First-principles data

FePt2Ni (P4/mmm), (110) surface, 5.8 Å film / DFT (PBE) / magnetization M: 1.16 Bohr magnetons per atom
Fe2Ni, (10-10)-oriented film, t_film ≈ 10 Å, surface ∥ parent {211}_cubic / DFT-LDA / magnetization M: 1.97 Bohr magnetons per atom
vanadium monophosphide, (10-10)-oriented film, thickness ≈ 8 Å, Se substituted for the outermost P / DFT (PBEsol) (remark: doubtful) / magnetization M: 0.08 Bohr magnetons per atom
Ru2NbVO8 (Immm) / DFT (r2SCAN) / magnetization M: 0.33 Bohr magnetons per atom
MoFe2B4 (Immm), (001) surface, 18.8 Å film / DFT-LDA / magnetization M: 0.26 Bohr magnetons per atom
BaCoNiAs2(100) slab (I-4m2), film thickness 8.1 Å / DFT (PBE) / magnetization M: 0.04 Bohr magnetons per atom
VPBr (P6_3mc), free-standing 2D crystal, 2-layer / DFT-LDA / magnetization M: 0.05 Bohr magnetons per atom
2H-barium manganese trioxide (P6_3/mmc) / LAK / magnetization M: 0.60 Bohr magnetons per atom
1T-chromium ditelluride, free-standing 2D crystal, 1 monolayer / DFT-LDA / magnetization M: 0.79 Bohr magnetons per atom
CoAl (R-3m), (10-11) surface, 4.7 Å film / DFT (PBE) / magnetization M: 0.66 Bohr magnetons per atom
fcc nickel(111) slab, film thickness 6.0 Å / DFT (PBEsol) / magnetization M: 0.70 Bohr magnetons per atom
Fe2CoNi (P4/mmm), (110) surface, 4.1 Å film / DFT (PBE) / magnetization M: 2.06 Bohr magnetons per atom
L12 Fe3Pd (Pm-3m) / DFT (r2SCAN) / magnetization M: 2.30 Bohr magnetons per atom
2H-vanadium(IV) telluride, free-standing 2D crystal, 2-layer / rev-vdW-DF2 / magnetization M: 0.31 Bohr magnetons per atom
RhCoAs (Pnma), (010) surface, 5.7 Å film / DFT (PBE) / magnetization M: 0.31 Bohr magnetons per atom
AgCrTe2 (P-3m1) / AM05 / magnetization M: 0.77 Bohr magnetons per atom
CoPd (R-3m) / DFT-LDA / magnetization M: 1.04 Bohr magnetons per atom; vs experiment: CoPd (Fm-3m): saturation moment per atom 1.16 μB (extrapolated to 0 K and infinite field, magnetic induction)
VAu4(110) slab (I4/m), film thickness 4.6 Å / DFT (PBEsol) / magnetization M: 0.49 Bohr magnetons per atom
MgCuO3(0001) slab (R-3), film thickness 4.6 Å / r2SCAN+D3(BJ) / magnetization M: 0.20 Bohr magnetons per atom
lead ferrotantalate (P4/mmm) / AM05 (remark: not the ground state) / magnetization M: 0.37 Bohr magnetons per atom
Ag, (001) film, about 8 Å thick, with Co for the outermost Ag / DFT-LDA / magnetization M: 0.93 Bohr magnetons per atom
VO2, (100) film, about 9 Å thick, with S for the outermost O / DFT (PBE) / magnetization M: 0.33 Bohr magnetons per atom
Ta2RuCo(110) slab (P4/mmm), film thickness 6.4 Å / DFT (r2SCAN) (remark: not the ground state) / magnetization M: 0.20 Bohr magnetons per atom
PdNi2(10-10) slab (P-3m1), film thickness 9.1 Å / DFT (r2SCAN) / magnetization M: 0.63 Bohr magnetons per atom
FePdSn2Pb2 (C2) / DFT (PBE) / magnetization M: 0.31 Bohr magnetons per atom
CdFeCl4 (C2/m), free-standing 2D crystal, 2-layer / rev-vdW-DF2 / magnetization M: 0.67 Bohr magnetons per atom
Co3Ge2(11-20) slab (P-6m2), film thickness 3.9 Å / DFT (PBE) / magnetization M: 0.70 Bohr magnetons per atom
TaCo3, (0001) film, about 10 Å thick, with Al for the outermost Co / DFT (r2SCAN) / magnetization M: 0.19 Bohr magnetons per atom
Nb2MnSi6(001) slab (C222), film thickness 19.6 Å / DFT (PBE) / magnetization M: 0.09 Bohr magnetons per atom
L12 Fe3Ni / DFT (PBEsol) / magnetization M: 2.04 Bohr magnetons per atom
CoNiBr4 (C2/m), sheet, 1 layer / rev-vdW-DF2 / magnetization M: 0.81 Bohr magnetons per atom
CrPt3Se8 (P2/m) / hybrid DFT (HSE06) / magnetization M: 0.21 Bohr magnetons per atom